DFT results

PET-OMat-S (machine-learned potential) gives the orthorhombic MnCoGe(010) surface (d_slab = 7.4 Å) a surface energy γ of 1.84 J m-2.
r2SCAN gives CSiGe2 in No. 31 an average volume per atom of 16.3 Å^3/atom.
PBEsol predicts that an iron dopant on an aluminum site (next to 3 C) in Al6C3N2 in No. 166 (1 in every 24 substituted) (remark: doubtful: the moment doesn't fit the electron count, so bands are partly filled on this k-mesh) has a total magnetic moment per cell of 3.889 Bohr magnetons and a largest on-site spin moment of 2.603 Bohr magnetons.
r2SCAN gives Sc2MnC2 in No. 12 a lattice parameter along the a axis of 10.33 angstrom, a b of 4.682 angstrom, a c lattice constant of 6.231 angstrom, a ρ of 4.259 g/cm^3, a mean nearest-neighbour (NN) spacing of 1.989 angstrom and a lattice parameter β (conventional cell) of 119.1 degrees.
TM gives Al substituting for Ga in V4NiGaC2 in P-6m2 (1 in 4) (remark: doubtful: it includes the strain energy of another functional's geometry) a substitution energy of 0.16 eV.
SevenNet-0 (machine-learned potential) predicts that Lu substituting for Hf in Hf2Si in I4/mcm (1 in 16) has a substitution energy of 0.54 eV.
PET-OMat-S (machine-learned potential) predicts that Fe2Ir3 in R-3m has an elastic tensor component C44 of 115.0 GPa, a Poisson's ratio νH in the Hill approximation of 0.147, a longitudinal sound speed in the polycrystalline material of 4.466 km/s, an isotropic aggregate VS of 2.873 km/s and a θD from elastic constants of 393.4 K.
EAM (force field) gives Co2NiPtCu6 in No. 6 an arithmetic mean of the Voigt and Reuss shear moduli of 58.79 GPa, an isotropic Young's modulus in the Voigt–Reuss–Hill (VRH) scheme of 155.8 GPa, a highest Γ-point phonon frequency of the simulation cell of 292.1 cm-1, a mixing enthalpy with respect to R3m CoNiCu3 and R3m CoPtCu3 of -14.78 meV/atom, a Poisson's ratio νH in the Hill approximation of 0.325 and a longitudinal sound speed in the polycrystalline material of 4.591 km/s.